Calculated properties

Compound  Space group  System  Functional  Remark  Work function φ [eV]
IrPt2  P-3m1, trigonal  (10-10) surface, 7.2 Å film  HSE  -  5.6
Nb4Mo3Cr  P4/mmm, tetragonal  (110) surface, 11.2 Å film  HSE12  -  4.6
Ba2Zn  -  (110) slab, about 12 Å thick, with Hf for the outermost Ba  GGA-PBEsol  -  3.7
RuRhPt2Al4  P4mm, tetragonal  (110) surface, 8.7 Å film  r²SCAN  -  4.8
TaNb3C2N2  P-6m2, hexagonal  (11-20) surface, 4.5 Å film  mBEEF  -  4.0
HfPt2  -  (101) film, about 13 Å thick ({301} on the underlying tetragonal axes)  GGA-PBEsol  -  4.9
ScAgSn  P-6m2  (11-20) surface, 9.3 Å film  GGA-PBEsol  -  4.3
W2Pt4Ni3  -  (100) slab, about 8 Å thick (on the ordered crystal's own axes), with Co for the outermost Ni  r²SCAN  doubtful  4.2
Zr2Co2Sn  -  (100) slab, about 11 Å thick (on the ordered crystal's own axes), with Fe for the outermost Co  HISS  doubtful  3.6
Sc3SeS2  Immm, orthorhombic  (100) surface, 7.4 Å film  MGGAC  -  3.1
YMn2B2  I4/mmm, tetragonal  (100) surface, 6.9 Å film  HSE  doubtful  3.7
Re3Ru  Imm2  (100) surface, 8.2 Å film  r²SCAN  -  4.5